Computed values

* Nb-V-Al compound Nb₂V₃Al (R3̄m), (112̄0) biaxial strain, ε = +2.4%: DFT-PBEsol N(E) within ~0.2 eV of E_F 1.015 states/eV per atom, total energy per atom referenced to zero strain 13.31 meV atom⁻¹, average in-plane stress (σ_xx + σ_yy)/2 (tensile > 0) 5.730 GPa
* Hf-Mo-Cu compound Hf₂MoCu (Fm3̄m): DFT-PBEsol N(E) within ~0.2 eV of E_F 0.701 states/eV per atom, average Fermi velocity 4.138 10⁵ m/s, VRH shear modulus G 64.24 GPa, aggregate Young's modulus Y (VRH) 170.2 GPa, elastic stiffness c11 226.8 GPa, elastic stiffness c12 129.2 GPa
* Mg-Zn compound Mg₇Zn (Fm3̄m): DFT-PBEsol (remark: doubtful: the k-mesh, or the interpolation on it, may be too coarse) N(E) within ~0.2 eV of E_F 0.458 states/eV per atom
* Ag-Zn-Al compound Ag₄Zn₂Al (Cmmm): WC (remark: doubtful) N(E) within ~0.2 eV of E_F 0.337 states/eV per atom
* In₄SSe₅ (C2/m): vdW-DF N(E) within ~0.2 eV of E_F 0.106 states/eV per atom
* rhodium nickel antimonide (RhNiSb) (P4/nmm): LDA (VWN) N(E) within ~0.2 eV of E_F 0.171 states/eV per atom
* gold silicide (AuSi) (Immm), same cell size and shape as CuSi: DFT (LDA) N(E) within ~0.2 eV of E_F 0.186 states/eV per atom, average Fermi velocity 8.843 10⁵ m/s
* niobium chromium nitride (NbCrN) (P4/nmm), +2% uniaxial deformation along [001]: DFT-r2SCAN N(E) within ~0.2 eV of E_F 0.356 states/eV per atom, total energy per atom referenced to zero strain 5.910 meV atom⁻¹, σ_uniaxial (tensile > 0) 8.178 GPa
* Cd₂SSe (I4₁/amd), 2 GPa: optB88-vdW N(E) within ~0.2 eV of E_F 0.232 states/eV per atom
* lithium oxide (LiO₈) (C2): DFT-r2SCAN N(E) within ~0.2 eV of E_F 0.289 states/eV per atom
* Zr3InC (Pm-3m): r²SCAN+rVV10 N(E) within ~0.2 eV of E_F 0.456 states/eV per atom
* Ba-Rh-Al compound BaRhAl₆ (P4/mmm): SOGGA N(E) within ~0.2 eV of E_F 0.367 states/eV per atom
* GaSb₃STe₅ (R3m), 4 GPa: DFT-HSE06 N(E) within ~0.2 eV of E_F 0.076 states/eV per atom
* Nb-Ta-Mo compound NbTaMo₄ (Cmmm): vdW-DF2 N(E) within ~0.2 eV of E_F 0.486 states/eV per atom
* iron nickel telluride (FeNi₂Te₄) (C2/m), (001)-plane biaxial strain: +3%, cell clamped out of plane: DFT-r2SCAN N(E) within ~0.2 eV of E_F 0.635 states/eV per atom, spin polarization around the Fermi energy -26.40 %, maximum local spin moment 2.916 μB, total energy per atom referenced to zero strain -56.57 meV atom⁻¹, average in-plane stress (σ_xx + σ_yy)/2 (tensile > 0) -0.160 GPa
* Mg-Ni-Au compound Mg₂NiAu (Fm3̄m): SCAN+rVV10 N(E) within ~0.2 eV of E_F 0.417 states/eV per atom, average Fermi velocity 8.134 10⁵ m/s
* Nb-Au compound NbAu₂ (Immm): WC N(E) within ~0.2 eV of E_F 0.579 states/eV per atom, average Fermi velocity 3.815 10⁵ m/s
* Mo-Rh-Pt compound Mo₂RhPt (P4/mmm): vdW-DF2 N(E) within ~0.2 eV of E_F 0.855 states/eV per atom, average Fermi velocity 4.124 10⁵ m/s
* C54 TiSi2 (Fddd), +2.4% uniaxial strain along [100]: DFT-HSE06 N(E) within ~0.2 eV of E_F 0.268 states/eV per atom, total energy per atom referenced to zero strain 7.240 meV atom⁻¹, σ_uniaxial (tensile > 0) 6.953 GPa
* NiAs-type TiAs (P63/mmc), at 4 GPa: vdW-DF3-opt1 N(E) within ~0.2 eV of E_F 0.785 states/eV per atom, average Fermi velocity 3.055 10⁵ m/s
* yttrium zirconium tin carbide (YZrSnC) (P6̄m2): DFT-PBEsol N(E) within ~0.2 eV of E_F 0.297 states/eV per atom, VRH shear modulus G 70.71 GPa, aggregate Young's modulus Y (VRH) 174.8 GPa, elastic stiffness c11 208.5 GPa, elastic stiffness c12 61.86 GPa, elastic stiffness c13 61.34 GPa
* Ti3NbCN3 (R3m): DFT (LDA) N(E) within ~0.2 eV of E_F 0.384 states/eV per atom
* BaMg4Ga2Al (P4/mmm): DFT-r2SCAN N(E) within ~0.2 eV of E_F 0.446 states/eV per atom
* lead chromium fluoride (PbCrF₆) (R3̄): LDA+U+SOC N(E) within ~0.2 eV of E_F 0.497 states/eV per atom, maximum local spin moment 2.189 μB, maximum absolute site-resolved orbital moment m_orb 0.021 μB
* CsF2 (I4/mmm), +3.6% shear strain between [110] and [001]: AM05 N(E) within ~0.2 eV of E_F 0.592 states/eV per atom, average Fermi velocity 3.944 10⁵ m/s
* AlB₄P₅ (R3m): PBEsol+D4 N(E) within ~0.2 eV of E_F 0.132 states/eV per atom
* Lu₄CS₃ (I4/mmm): r²SCAN+SOC N(E) within ~0.2 eV of E_F 0.272 states/eV per atom
* ScCdGa (P-6m2): DFT-PBEsol N(E) within ~0.2 eV of E_F 0.657 states/eV per atom, average Fermi velocity 4.655 10⁵ m/s, VRH shear modulus G 50.54 GPa, aggregate Young's modulus Y (VRH) 126.0 GPa, elastic stiffness c11 161.7 GPa, elastic stiffness c12 62.24 GPa
* dysprosium manganese silicide (DyMn₂Si₂) (I4/mmm): PBEsol+SOC N(E) within ~0.2 eV of E_F 1.765 states/eV per atom, maximum local spin moment 4.594 μB, maximum absolute site-resolved orbital moment m_orb 2.750 μB
* Hf-Pd-Zn compound Hf₄PdZn (Cmmm): DFT-HSE06 N(E) within ~0.2 eV of E_F 0.316 states/eV per atom
* BaAlAgGe2 (I-4m2), on the lattice of BaMgAgGe2: DFT (LDA) N(E) within ~0.2 eV of E_F 0.441 states/eV per atom
* Zr₂Si₃C₄Ge (R3m), 6 GPa: DFT-HSE06 N(E) within ~0.2 eV of E_F 0.245 states/eV per atom